Formula  System  Method  Ground-state partial charge on gallium from Bader analysis [e]  Shift in the QTAIM atomic charge of Ga from its value in the defect-free crystal [e]
GaN  indium-on-gallium substitution next to the gallium vacancy (In_{Ga}–V_{Ga}), charge -3, atom: Ga with 4 N at 1.84 to 1.99 Å, 3.1 Å from the defect  r²SCAN  1.60  -0.01